Relaxed structures from a DFT study of N on As's site at the As core of the 30° Shockley partial in GaAs (F-43m)

They can include metastable forms and reference structures, such as a clean host or a free molecule. Learned potentials proposed many of the starting structures, and made any amorphous part.

The defect in the dipole's cell (As287Ga288N), relaxed in r2SCAN:
576
Lattice="21.4436 -19.6645 0.9696 20.3312 19.6645 -0.8532 0 0 16.0337" pbc="T T T"
As 12.488 9.396 -0.36
Ga 28.715 10.244 -0.284
As 17.195 6.136 -0.183
As 24.15 6.125 -0.152
Ga 26.456 6.942 -0.205
Ga 19.519 6.951 -0.151
As 19.5 9.409 -0.163
As 26.424 9.396 -0.208
Ga 14.825 10.21 -0.233
Ga 21.82 10.236 -0.156
As 14.856 12.672 -0.205
Ga 17.255 3.683 -0.119
Ga 24.217 3.672 -0.098
As 21.838 12.702 -0.12
Ga 17.19 13.486 -0.131
Ga 24.155 13.55 -0.147
As 24.206 16.034 -0.068
Ga 22.022 0.398 0.044
As 17.26 15.942 -0.046
Ga 19.593 16.772 -0.019
As 12.911 -0.458 0.142
Ga 15.173 0.412 0.05
Ga 26.862 -2.858 0.236
Ga 12.97 -2.921 0.285
As 29.296 -6.938 0.401
As 31.647 -3.584 0.395
Ga 10.726 -6.299 0.471
Ga 31.625 -6.067 0.495
As 10.74 -3.892 0.474
As 8.383 -6.981 0.6
Ga 6.108 -2.5 0.756
Ga 34.005 -2.805 0.862
N 6.182 -0.419 0.855
Ga 4.304 0.298 0.947
As 41.247 -0.431 1.097
Ga 38.954 0.412 1.16
As 4.3 2.8 1.201
As 34.173 -0.363 1.281
Ga 6.589 3.733 1.288
As 6.642 6.173 1.374
Ga 34.494 3.749 1.505
As 34.527 6.191 1.536
Ga 8.986 6.933 1.558
Ga 11.33 10.255 1.618
As 9.512 -0.63 1.725
As 11.412 2.811 1.682
As 32.192 3 1.675
As 13.682 6.127 1.721
Ga 29.905 7.008 1.673
As 29.885 9.451 1.694
Ga 13.734 3.673 1.798
Ga 27.679 3.682 1.849
As 27.621 6.14 1.79
Ga 16.012 6.945 1.805
As 16 9.401 1.784
As 22.963 9.399 1.843
Ga 18.327 10.215 1.838
Ga 25.271 10.217 1.802
As 25.26 12.674 1.836
As 18.428 2.857 1.908
As 25.381 2.857 1.909
Ga 20.742 3.672 1.918
As 20.679 6.126 1.861
Ga 22.992 6.943 1.852
As 18.346 12.671 1.874
Ga 20.667 13.493 1.893
As 23.217 -0.421 2.046
As 30.048 -0.406 1.954
Ga 25.519 0.403 2.008
As 20.721 15.946 1.979
Ga 23.035 16.785 1.962
As 16.258 -0.416 2.104
Ga 11.706 0.406 2.078
Ga 18.562 0.407 2.063
As 18.743 -16.789 2.208
Ga 21.057 -15.964 2.175
As 21.043 -3.688 2.189
Ga 16.402 -2.869 2.213
Ga 23.355 -2.873 2.191
As 21.113 -13.509 2.251
Ga 16.5 -12.67 2.312
Ga 23.436 -12.699 2.263
As 16.503 -10.22 2.335
As 23.454 -10.24 2.29
Ga 18.813 -9.408 2.291
Ga 25.776 -9.419 2.332
As 18.789 -6.955 2.273
As 25.769 -6.961 2.306
Ga 21.102 -6.142 2.257
As 14.109 -3.703 2.302
As 28.054 -3.679 2.284
Ga 30.375 -2.82 2.321
Ga 14.153 -6.157 2.351
Ga 28.095 -6.136 2.378
Ga 9.546 -3.007 2.413
Ga 32.176 0.659 2.377
As 30.453 -10.257 2.484
Ga 11.874 -9.436 2.467
As 11.858 -6.994 2.496
As 32.797 -6.933 2.535
Ga 7.282 0.265 2.476
Ga 7.206 -6.125 2.586
As 7.21 -3.648 2.635
Ga 35.138 -6.149 2.757
As 35.197 -3.691 2.843
Ga 37.554 -2.89 2.937
As 2.953 -0.426 2.909
Ga 0.636 0.414 2.988
As 37.805 -0.437 3.144
Ga 35.52 0.368 3.246
As 7.743 2.72 3.216
As 35.623 2.858 3.46
Ga 10.112 3.545 3.595
As 10.145 6.045 3.593
Ga 33.379 6.992 3.561
As 12.489 9.396 3.649
Ga 31.084 3.853 3.689
As 31.048 6.27 3.679
Ga 12.478 6.915 3.699
Ga 28.724 10.261 3.708
As 14.919 2.851 3.843
As 28.842 2.864 3.841
As 17.185 6.123 3.825
Ga 26.464 6.956 3.798
As 19.488 9.392 3.844
As 26.429 9.411 3.795
Ga 14.823 10.216 3.776
As 14.849 12.681 3.806
As 21.915 2.854 3.932
Ga 17.247 3.669 3.893
Ga 24.218 3.673 3.907
As 24.158 6.129 3.853
Ga 19.509 6.937 3.858
Ga 21.805 10.21 3.852
As 21.813 12.665 3.887
Ga 17.183 13.489 3.881
Ga 24.124 13.487 3.864
As 24.173 15.939 3.936
Ga 22.055 0.402 4.039
Ga 28.915 0.382 3.979
As 17.243 15.946 3.974
Ga 19.573 16.779 3.993
As 19.758 -0.418 4.058
As 26.628 -0.421 4.056
Ga 15.037 0.407 4.078
As 22.209 -16.792 4.165
Ga 17.586 -15.966 4.23
Ga 24.548 -16.003 4.167
As 17.573 -3.69 4.214
As 24.531 -3.694 4.219
Ga 19.876 -2.871 4.183
As 12.707 -0.437 4.187
As 17.642 -13.506 4.298
As 24.599 -13.534 4.258
Ga 19.954 -12.688 4.263
Ga 26.916 -12.683 4.338
As 19.967 -10.231 4.292
Ga 22.286 -9.418 4.289
As 15.325 -6.963 4.34
As 22.267 -6.962 4.27
Ga 17.63 -6.143 4.278
Ga 24.588 -6.148 4.295
Ga 12.934 -2.884 4.296
Ga 26.85 -2.867 4.252
As 13.048 -10.237 4.438
As 26.951 -10.223 4.354
Ga 15.348 -9.411 4.351
As 29.3 -6.934 4.409
As 31.663 -3.582 4.4
Ga 29.286 -9.409 4.46
Ga 10.665 -6.136 4.485
Ga 31.631 -6.066 4.501
As 10.632 -3.659 4.499
As 8.362 -6.943 4.581
Ga 6.153 -2.895 4.734
As 6.392 -0.442 4.741
Ga 34.045 -2.843 4.854
Ga 4.079 0.398 4.942
Ga 32.261 0.655 4.862
As 41.211 -0.422 5.095
Ga 38.908 0.411 5.185
As 4.246 2.853 5.213
Ga 6.593 3.645 5.225
As 34.386 -0.429 5.274
As 6.646 6.115 5.358
Ga 34.514 3.755 5.484
As 34.535 6.196 5.544
As 32.229 2.982 5.639
Ga 8.98 6.922 5.554
Ga 11.327 10.254 5.624
As 11.37 2.78 5.702
As 13.671 6.11 5.733
Ga 29.897 7.023 5.706
As 29.878 9.465 5.706
Ga 13.71 3.647 5.81
Ga 27.67 3.687 5.827
As 27.615 6.145 5.797
Ga 16.004 6.933 5.813
As 15.995 9.392 5.79
Ga 18.322 10.206 5.845
Ga 25.267 10.199 5.815
As 30.246 -0.348 5.948
As 18.433 2.855 5.914
As 25.374 2.857 5.919
Ga 20.746 3.669 5.926
As 20.679 6.122 5.868
Ga 22.992 6.935 5.858
As 22.958 9.387 5.851
As 25.255 12.648 5.852
As 18.341 12.662 5.88
Ga 20.66 13.484 5.898
Ga 18.584 0.405 6.037
Ga 25.481 0.403 6.046
As 20.714 15.939 5.977
Ga 23.029 16.772 5.956
As 16.29 -0.422 6.053
As 23.189 -0.424 6.073
As 18.73 -16.79 6.216
Ga 21.047 -15.964 6.181
As 21.038 -3.689 6.203
Ga 16.406 -2.873 6.208
Ga 23.35 -2.875 6.204
As 21.109 -13.508 6.257
Ga 16.506 -12.666 6.318
Ga 23.432 -12.697 6.26
As 16.503 -10.216 6.348
As 23.456 -10.236 6.293
Ga 18.813 -9.407 6.301
Ga 25.778 -9.409 6.345
As 18.787 -6.954 6.287
As 25.777 -6.95 6.316
Ga 14.156 -6.16 6.344
Ga 21.1 -6.143 6.269
As 14.114 -3.707 6.282
As 28.077 -3.659 6.289
Ga 30.404 -2.782 6.319
Ga 11.617 0.384 6.269
Ga 11.872 -9.44 6.441
As 11.858 -6.999 6.435
Ga 28.106 -6.122 6.385
As 30.45 -10.265 6.489
As 32.792 -6.934 6.546
Ga 7.222 -6.201 6.635
Ga 9.519 -3.009 6.625
As 7.218 -3.762 6.722
Ga 35.132 -6.147 6.776
As 35.181 -3.687 6.878
As 2.873 -0.428 6.92
Ga 7.357 0.441 6.91
Ga 37.533 -2.876 6.956
Ga 0.589 0.416 6.991
As 37.732 -0.417 7.188
As 9.512 -0.617 7.251
Ga 35.431 0.444 7.328
As 7.756 2.855 7.274
As 35.607 2.902 7.478
Ga 10.145 3.601 7.624
As 10.152 6.08 7.602
Ga 33.371 6.998 7.568
Ga 31.085 3.74 7.676
As 31.063 6.197 7.678
Ga 12.484 6.933 7.707
As 12.493 9.406 7.656
Ga 28.718 10.234 7.732
As 14.94 2.851 7.848
As 28.814 2.89 7.84
As 17.192 6.131 7.832
Ga 26.455 6.939 7.812
As 26.424 9.39 7.809
Ga 14.828 10.215 7.784
As 14.855 12.676 7.812
Ga 29.002 0.443 7.913
As 21.909 2.85 7.945
Ga 17.254 3.681 7.897
Ga 24.216 3.67 7.919
As 24.149 6.122 7.865
Ga 19.513 6.94 7.865
As 19.487 9.393 7.854
Ga 21.803 10.206 7.86
As 21.804 12.661 7.896
Ga 17.187 13.487 7.886
Ga 24.114 13.476 7.869
As 24.137 15.929 7.944
As 26.7 -0.408 8.033
As 17.252 15.943 7.972
Ga 19.581 16.776 7.999
As 19.717 -0.418 8.079
Ga 15.208 0.413 8.067
Ga 22.02 0.397 8.06
As 22.195 -16.789 8.173
Ga 17.587 -15.961 8.243
Ga 24.521 -15.959 8.183
As 17.557 -3.686 8.227
As 24.541 -3.687 8.226
Ga 19.863 -2.87 8.194
As 12.963 -0.457 8.155
As 17.643 -13.503 8.308
As 24.59 -13.506 8.268
Ga 19.955 -12.687 8.272
Ga 26.926 -12.71 8.33
As 19.972 -10.23 8.299
Ga 22.29 -9.418 8.296
As 22.274 -6.961 8.277
Ga 17.617 -6.141 8.289
Ga 24.594 -6.143 8.304
Ga 12.983 -2.918 8.303
Ga 26.862 -2.858 8.253
As 13.024 -10.217 8.447
As 26.955 -10.242 8.356
Ga 15.335 -9.41 8.361
As 15.308 -6.958 8.352
As 29.297 -6.938 8.418
As 31.648 -3.583 8.412
Ga 29.285 -9.414 8.466
Ga 10.726 -6.303 8.488
Ga 31.626 -6.067 8.512
As 10.753 -3.895 8.494
As 8.386 -6.996 8.616
Ga 6.095 -2.892 8.745
Ga 34.008 -2.804 8.879
As 6.15 -0.419 8.877
Ga 3.909 0.44 8.981
As 41.228 -0.426 9.115
Ga 38.941 0.41 9.177
As 4.219 2.881 9.22
As 34.186 -0.362 9.298
Ga 6.579 3.676 9.28
As 6.64 6.134 9.386
Ga 34.496 3.747 9.522
As 34.528 6.191 9.552
Ga 8.982 6.928 9.572
Ga 11.329 10.254 9.634
As 11.421 2.808 9.696
As 32.193 3.001 9.69
As 13.686 6.13 9.736
Ga 29.903 7.012 9.694
As 29.882 9.456 9.722
As 9.575 -0.62 9.784
Ga 13.736 3.674 9.812
As 27.62 6.141 9.809
Ga 16.014 6.945 9.822
As 15.999 9.401 9.802
Ga 25.269 10.204 9.822
As 18.426 2.856 9.926
As 25.381 2.857 9.928
Ga 20.74 3.67 9.937
Ga 27.679 3.683 9.868
As 20.677 6.122 9.879
Ga 22.99 6.936 9.87
As 22.96 9.389 9.86
Ga 18.325 10.212 9.856
As 18.34 12.668 9.892
As 25.262 12.654 9.854
Ga 20.659 13.486 9.911
As 30.052 -0.405 9.971
Ga 25.517 0.403 10.026
As 20.709 15.941 9.994
Ga 23.024 16.768 9.975
As 16.268 -0.415 10.13
As 23.215 -0.421 10.065
Ga 11.759 0.395 10.088
Ga 18.569 0.407 10.085
As 18.733 -16.79 10.224
Ga 21.043 -15.96 10.191
As 21.042 -3.69 10.207
Ga 16.405 -2.868 10.233
Ga 23.354 -2.872 10.208
As 21.11 -13.505 10.268
Ga 16.502 -12.671 10.328
Ga 23.43 -12.688 10.279
As 23.453 -10.232 10.306
Ga 18.813 -9.41 10.307
As 18.789 -6.956 10.29
As 25.771 -6.967 10.324
Ga 21.103 -6.145 10.274
As 14.111 -3.702 10.324
As 28.054 -3.68 10.301
Ga 30.376 -2.82 10.337
As 16.503 -10.22 10.351
Ga 25.781 -9.428 10.352
Ga 14.151 -6.156 10.37
Ga 28.095 -6.138 10.395
Ga 9.553 -3.007 10.425
Ga 32.183 0.658 10.391
As 30.45 -10.26 10.5
Ga 11.872 -9.436 10.486
As 11.856 -6.994 10.515
As 32.796 -6.933 10.553
Ga 7.229 -6.187 10.639
As 7.245 -3.743 10.697
Ga 35.138 -6.148 10.776
Ga 7.492 0.41 10.812
As 35.197 -3.69 10.862
Ga 37.555 -2.888 10.958
As 2.835 -0.433 10.982
Ga 0.557 0.417 11.05
As 37.817 -0.436 11.176
Ga 35.528 0.366 11.271
As 7.791 2.824 11.284
As 35.624 2.857 11.479
Ga 10.162 3.587 11.62
As 10.161 6.071 11.61
Ga 33.38 6.991 11.578
Ga 31.085 3.852 11.706
As 31.049 6.269 11.698
Ga 12.49 6.932 11.714
As 12.495 9.406 11.667
As 17.186 6.125 11.843
Ga 26.463 6.956 11.82
As 26.429 9.411 11.819
Ga 14.828 10.222 11.794
Ga 28.725 10.258 11.75
As 14.851 12.685 11.825
As 14.916 2.854 11.863
As 28.842 2.864 11.858
Ga 17.245 3.67 11.911
Ga 24.218 3.673 11.926
As 24.158 6.129 11.873
Ga 19.509 6.938 11.876
As 19.488 9.393 11.862
Ga 21.806 10.21 11.868
As 21.815 12.665 11.902
Ga 17.185 13.491 11.901
Ga 24.126 13.487 11.872
As 24.178 15.938 11.945
Ga 28.917 0.382 11.995
As 21.914 2.854 11.951
As 17.246 15.948 11.994
Ga 19.577 16.78 12.016
As 19.758 -0.419 12.082
As 26.63 -0.422 12.073
Ga 15.044 0.41 12.104
Ga 22.055 0.402 12.06
As 22.187 -16.786 12.186
Ga 24.512 -15.954 12.197
As 17.574 -3.69 12.234
As 24.532 -3.695 12.235
Ga 19.877 -2.871 12.201
As 12.715 -0.433 12.216
Ga 17.587 -15.967 12.251
As 17.644 -13.507 12.317
As 24.588 -13.503 12.287
Ga 19.955 -12.689 12.284
As 19.968 -10.232 12.31
Ga 22.287 -9.421 12.311
As 22.268 -6.964 12.289
Ga 17.63 -6.143 12.296
Ga 24.588 -6.15 12.311
Ga 12.934 -2.881 12.317
Ga 26.85 -2.867 12.269
Ga 26.926 -12.709 12.36
As 26.956 -10.242 12.374
Ga 15.349 -9.412 12.368
As 15.325 -6.963 12.358
As 29.3 -6.938 12.426
As 31.663 -3.584 12.417
As 13.048 -10.237 12.456
Ga 29.286 -9.413 12.479
Ga 10.664 -6.134 12.507
Ga 31.631 -6.068 12.519
As 10.632 -3.658 12.518
As 8.365 -6.948 12.649
Ga 6.156 -2.893 12.75
Ga 34.045 -2.844 12.873
As 6.389 -0.443 12.927
Ga 4.082 0.404 12.942
Ga 32.263 0.653 12.877
As 41.213 -0.424 13.174
Ga 38.909 0.41 13.235
As 4.242 2.858 13.208
As 34.387 -0.43 13.295
Ga 6.594 3.621 13.307
As 6.653 6.097 13.397
Ga 34.515 3.754 13.502
As 34.536 6.195 13.561
Ga 8.982 6.918 13.579
Ga 11.326 10.252 13.643
As 11.362 2.793 13.732
As 32.23 2.98 13.655
Ga 29.9 7.016 13.728
As 29.884 9.457 13.735
Ga 13.709 3.65 13.833
Ga 27.671 3.686 13.845
As 13.671 6.113 13.75
As 27.616 6.144 13.816
Ga 16.006 6.936 13.831
As 15.999 9.395 13.808
Ga 25.27 10.214 13.836
As 18.433 2.857 13.932
As 25.375 2.857 13.936
Ga 20.746 3.672 13.944
As 20.681 6.126 13.886
Ga 22.993 6.942 13.876
As 22.962 9.397 13.869
Ga 18.327 10.21 13.864
As 18.35 12.667 13.898
As 25.256 12.669 13.872
Ga 20.672 13.492 13.916
As 30.248 -0.349 13.964
As 20.733 15.946 13.994
Ga 23.051 16.785 13.969
As 16.283 -0.421 14.081
As 23.191 -0.424 14.091
Ga 18.58 0.407 14.06
Ga 25.483 0.402 14.063
As 18.73 -16.789 14.241
Ga 21.048 -15.964 14.209
As 21.039 -3.69 14.221
Ga 16.405 -2.873 14.227
Ga 23.351 -2.875 14.22
As 21.109 -13.508 14.282
Ga 16.507 -12.667 14.336
Ga 23.433 -12.699 14.301
As 23.456 -10.238 14.32
Ga 18.814 -9.407 14.32
As 18.788 -6.955 14.304
As 25.777 -6.953 14.33
Ga 21.101 -6.144 14.286
As 14.112 -3.707 14.302
As 28.077 -3.66 14.305
Ga 30.404 -2.783 14.336
Ga 11.581 0.396 14.279
As 16.504 -10.217 14.365
Ga 25.779 -9.412 14.36
Ga 14.157 -6.16 14.363
Ga 28.106 -6.123 14.401
As 30.45 -10.268 14.508
Ga 11.874 -9.439 14.46
As 11.86 -6.998 14.454
As 32.791 -6.935 14.564
Ga 9.505 -3.006 14.635
Ga 7.204 -6.137 14.688
Ga 35.132 -6.148 14.795
As 7.183 -3.669 14.797
As 35.181 -3.688 14.897
Ga 37.534 -2.878 14.977
As 2.989 -0.428 14.975
Ga 0.669 0.413 15.051
As 37.723 -0.419 15.221
As 9.441 -0.62 15.273
Ga 7.167 0.291 15.251
Ga 35.424 0.445 15.353
As 7.699 2.758 15.364
As 35.607 2.903 15.498
As 10.136 6.053 15.624
Ga 33.372 6.997 15.584
Ga 10.102 3.56 15.659
Ga 31.086 3.735 15.692
As 31.067 6.19 15.695
Ga 12.473 6.918 15.724
Ga 29.003 0.442 15.929
As 14.936 2.853 15.867
As 28.814 2.888 15.856
As 26.701 -0.409 16.049
As 21.911 2.851 15.961
As 19.718 -0.417 16.097
As 22.218 -16.79 16.194
Ga 24.557 -16.003 16.219
As 17.558 -3.686 16.244
As 24.542 -3.687 16.242
Ga 19.864 -2.869 16.21
Ga 17.588 -15.96 16.264
As 17.642 -13.503 16.327
As 24.603 -13.536 16.299
Ga 19.954 -12.687 16.293
Ga 26.925 -12.7 16.349
As 19.972 -10.23 16.318
Ga 22.289 -9.417 16.318
As 22.274 -6.96 16.296
Ga 17.618 -6.141 16.306
Ga 24.594 -6.143 16.318
As 26.953 -10.236 16.372
Ga 15.337 -9.411 16.377
As 15.311 -6.959 16.368
As 13.027 -10.218 16.464
Ga 29.285 -9.414 16.484
